hexagonal GaY6As2 (space group P-62m, #189), (10-10)-oriented surface, 6.8 Å thick film by HSE06 => theoretical VBM–CBM gap 0.00 eV
tilasite (MgCaAsO4F), P-on-O substitution (P_{O}) (3-fold site), dopant: P, 12.5% by M05-2X => theoretical HOMO-LUMO gap 4.021 eV, net spin magnetisation per cell 1 Bohr magnetons, largest atomic spin magnetic moment 0.391 Bohr magnetons